DFT results

hexagonal La2O3 [P-3m1], Si atom occupying a La lattice site complexed with a F atom occupying an O lattice site, charge +1, spin 1/2, on the O site with 6 La at a mean 2.73 Å, about C1 symmetry, nucleus: F with 5 La at 2.55 to 2.89 Å, part of the defect, 2.73 Å from the atom with the most spin by r2SCAN on HSE06 geometries (remark: this charge is never the stable one; the cell is far too small for this state; in a test radical the isotropic part was over 25% off the all-electron value) => isotropic ¹⁹F hyperfine coupling a 3.35 MHz, axial ¹⁹F hyperfine coupling b (A∥ = a + 2b) -0.47 MHz
zinc-blende Si0.5Ge0.5, F interstitial defect complexed with a B atom occupying a Si lattice site, an ordered alloy, charge -1, spin 1/2, about C3v symmetry, nucleus: F with 1 B at 1.43 Å, part of the defect, 2.2 Å from the atom with the most spin by HSE (remark: this charge is never the stable one; probably depends on the cell's size; in a test radical the isotropic part was over 25% off the all-electron value) => isotropic ¹⁹F hyperfine coupling a 422 MHz, axial ¹⁹F hyperfine coupling b (A∥ = a + 2b) 17.7 MHz
HfO4Si [I4_1/amd], F atom occupying an O lattice site complexed with a F atom occupying an O lattice site, charge +1, spin 1/2, about C2 symmetry, nucleus: F with 1 Si at 1.79 Å and 2 Hf at 2.22 to 2.35 Å, part of the defect, 1.79 Å from the atom with the most spin, mean of 2 alike by PBEsol on HSE06 geometries (remark: this charge is never the stable one; in a test radical the isotropic part was over 25% off the all-electron value) => isotropic ¹⁹F hyperfine coupling a 911 MHz, axial ¹⁹F hyperfine coupling b (A∥ = a + 2b) 144 MHz
alpha-quartz GeO2 [P3_121], F atom occupying an O lattice site complexed with a F atom occupying an O lattice site, charge +1, spin 1/2, about C1 symmetry, nucleus: F with 1 Ge at 1.79 Å, part of the defect, 2.18 Å from the atom with the most spin by DD-PBE0 on HSE06 geometries (remark: this charge is never the stable one) => isotropic ¹⁹F hyperfine coupling a 782 MHz, axial ¹⁹F hyperfine coupling b (A∥ = a + 2b) 152 MHz, net spin on the atom (in its Voronoi cell) 0.102 electrons